When the tetragonal BaPt4Si4(001) surface (I4/m) (4.6 Å film) is calculated with r2SCAN+SOC (remark: doubtful), the density of states within about 0.2 eV of the Fermi level is 0.367 states/eV per atom.
We ran r²SCAN on the monoclinic CsZnBr3(001) surface (C2/m) (5.8 Å film) and found that its ionization energy is 6.65 eV.